crystal  system  functional  remark  initial-state In 1s core-level binding energy shift relative to the In average in the defect-free film [eV]  initial-state ΔBE(In 1s) vs. the same atom without the defect [eV]
underdense amorphous InGaZnO<sub>4</sub> of density 4.75 g/cm³  In atom (bonded to 5 O and 1 H; to 5 O without the defect; 2.21 Å from the defect) at interstitial H (charge -1; as H on metal; nearest metals Ga at 1.6 Å, In at 2.2 Å, Zn at 3.5 Å, Zn at 3.8 Å and In at 4.0 Å)  DFT-r2SCAN  not checked against measurements; a learned potential made the glass; usually not the lowest form at this charge; without the cell's charged background, about 0.2 eV higher per unit of positive charge; with the core hole its sign may differ  -0.53  -0.26